Q: What does r²SCAN+rVV10 give for bilayer AgBiP2Se6 (remark: this method failed a lab check: work of separation)?
A: The work of separation is 0.261 J/m².